[PBEsol on HSE06 bands+SOC] GeSi3 (P-4m2), +4.5% shear strain between [100] and [001] (remark: doubtful): electron mobility averaged over all directions at 300 K = 1520 cm² V⁻¹ s⁻¹